First-principles data

When the band of the antisymmetric Hf-O stretch of O bonded to three Hf (mixed with the skeletal bend at Hf bonded to Cl and six O; one mode per cell) at the reacting site before the step O-HfCl3* + H2O → O-HfCl2(OH)* + HCl (earlier: HfCl4 binds at O-H and loses Cl as HCl) on hydroxyl-terminated monoclinic HfO2(-111) with 2.3 terminal and 2.3 bridged OH per nm² (1.3 nm² cell) is calculated with r2SCAN+rVV10 (remark: not checked against measurements), the IR intensity per cell from the dynamic dipole normal to the surface is 85 km/mol.

When the band of the twist of BH2 bonded to Ge and Si (one mode per cell) at the reacting site after the step BH3(g) → BH2* + H* (at the two atoms of one dimer (bare Si and bare Ge)) on Si(001)-(2×1) surface terminated with hydrogen except at the reaction site (2.4 nm² cell) is calculated with PBEsol (remark: not checked against measurements; the product may have lower forms; rough, from few k-points), the infrared intensity per cell, sum of the two in-plane polarizations is 2.6 km/mol.

When the band of the O-H stretch of OH bonded to Hf and Si (one mode per cell) at the reacting site before the step Hf-O-H* + SiH3(NiPr2) → Hf-O-SiH3* + HNiPr2 (earlier: HfCl4 binds at O-H and loses Cl as HCl, then H2O replaces the grafted group's Cl with OH, releasing HCl (three times)) on α-cristobalite SiO2(101) with a single-silanol density of 4.9 nm⁻² (1.6 nm² cell) is calculated with rev-vdW-DF2 (remark: not checked against measurements), the IR intensity per cell from the dynamic dipole normal to the surface is 14 km/mol.

We ran rev-vdW-DF2 on the band of the rock of CH3 bonded to Si (the highest in wavenumber of 3 such; 3 modes per cell) at the reacting site after the step O-H* + SiMe3(NMe2) → O-SiMe3* + HNMe2 on hydroxylated MgO(111), with 13.1 bridging OH per nm² (0.9 nm² cell) (remark: not checked against measurements; the product may have lower forms) and found that its IR intensity per cell from the dynamic dipole normal to the surface is 2.3 km/mol.

When the band of the bend of OH bonded to Si (the highest in wavenumber of 3 such; 2 modes per cell) on a-Si2N2O with 1.7 NH2, 3.4 OH and 3.4 NH surface sites per nm² (1.2 nm² cell) is calculated with rev-vdW-DF2 (remark: not checked against measurements; one small patch, and a learned potential made the glass), the IR intensity per cell from the dynamic dipole normal to the surface is 150 km/mol.

When the band of the symmetric C-H stretch of CH3 bonded to O (one mode per cell) at the reacting site after the step N-H* + Hf(MeCp)2Me(OMe) → N-Hf(MeCp)2(OMe)* + CH4 on β-Si3N4(0001) surface terminated with 6.0 NH2 and 6.0 NH per nm² (1.5 nm² cell) is calculated with rev-vdW-DF2 (remark: not checked against measurements; the product may have lower forms), the IR intensity per cell from the dynamic dipole normal to the surface is 4.4 km/mol.

We ran rev-vdW-DF2 on the band of the in-plane vibration of H bonded to three Mo (mixed with the up-and-down vibration of H bonded to three Mo; 2 modes per cell) at the reacting site after the step NH3 → NH2* + H* (NH3 dissociates at a bond to H) on bare Mo(110) surface (1.1 nm² cell) (remark: not checked against measurements; the product may have lower forms) and found that its IR intensity per cell from the dynamic dipole normal to the surface is 0.2 km/mol.

When the band of the umbrella of CH3 bonded to N (mixed with the antisymmetric deformation of CH3 bonded to N; 2 modes per cell) at the reacting site before the step NMe2* + H* → HNMe2 (earlier: HNMe2 dissociates at a bond to H) on bare Ru(0001) (1.0 nm² cell) is calculated with rev-vdW-DF2 (remark: not checked against measurements), the IR intensity per cell from the dynamic dipole normal to the surface is 2.8 km/mol.